Computed values

Crystal  Space group  System  Method  Remark  Result
monoclinic HfTiSe4  C2/m  nanosheet, 1L  r2SCAN+D3(BJ)  -  E_f -1.33 eV per atom
monoclinic Zr3Pt4Si4  C2/m  Al dopant on a Si site (next to 6 Pt and 3 Zr), 1/12 substitution  r2SCAN meta-GGA  -  length of lattice vector a 7.913 Å; lattice parameter b 13.08 Å; lattice constant c 4.027 Å; ⟨d⟩ from the doped site to its 9 NNs 2.671 Å; per-atom volume change ΔV/V_0 0.389 %
hexagonal Sc6AgTe2 (10-10) surface  P-62m  20.2 Å slab  rev-vdW-DF2  -  E_vac − E_F 3.55 eV
tetragonal Yb2Pd5Pt  I4/mmm  -  r2SCAN meta-GGA  -  E_f -0.73 eV per atom
monoclinic CsInBr2  C2/c  -  DFT-LDA  -  theoretical width of the largest electronic gap close to E_F 2.257 eV; theoretical electronic gap between occupied and empty levels 2.257 eV
tetragonal Ti6MoCu  I4/mmm  neutral Cu vacancy, 32 atoms per supercell  HSE06 hybrid DFT  -  D(E) averaged from about 0.4 eV below to about 0.4 eV above E_F 0.927 states/eV per atom
tetragonal Hf4SiP (101) surface  P4/mcc  10.1 Å slab  rev-vdW-DF2  -  theoretical band gap 0.00 eV
BaFe2B2O7  R32  Ru substituting for Fe, 1 in 6  MGGAC  not the ground state  net magnetic moment of the simulation cell (spin only) 26 Bohr magnetons; maximum atom-resolved spin moment 4.170 Bohr magnetons
monoclinic Mg2Zn2Se3Te (010) surface  Cm  4.2 Å slab  DFT (PBEsol)  -  γ_surf 0.35 J/m2
tetragonal YbPb (110) surface  P4/mmm  5.0 Å slab  r2SCAN+SOC  -  E_vac − E_F 2.94 eV
hexagonal Hf6NiGa2  P-62m  -  DFT (PBEsol)  -  D(E) averaged from about 0.4 eV below to about 0.4 eV above E_F 0.954 states/eV per atom; Voigt–Reuss–Hill shear modulus 66.73 GPa; VRH-averaged elastic modulus E 171.1 GPa; C11 217.0 GPa; C12 86.64 GPa; C13 93.11 GPa
orthorhombic Hg3STe2 (010) surface  Imm2  6.7 Å slab  DFT (PBEsol)  -  electron affinity (EA) 4.27 eV
Ba5Al6  P-6m2  Rb substituting for Ba (5-fold site), 1 in 15  r2SCAN meta-GGA  -  D(E) averaged from about 0.4 eV below to about 0.4 eV above E_F 0.609 states/eV per atom
monoclinic Mg2Cd3ZnSe6  Cm  neutral Mg vacancy (site 1 of 2), 36 atoms per supercell  r2SCAN+D4  doubtful: the moment doesn't fit the electron count, so bands are partly filled on this k-mesh  net magnetic moment of the simulation cell (spin only) 1.251 Bohr magnetons; maximum atom-resolved spin moment 0.208 Bohr magnetons
monoclinic Zr2CoGa (010) surface  P21/m  7.5 Å slab  DFT-LDA  -  E_vac − E_F 4.12 eV
cubic Cs2NaTlF6  Fm-3m  O dopant on a F site, 4.17% O-doped  HSE06 hybrid DFT  -  theoretical electronic gap between occupied and empty levels 3.718 eV; net magnetic moment of the simulation cell (spin only) 1 Bohr magnetons; maximum atom-resolved spin moment 0.771 Bohr magnetons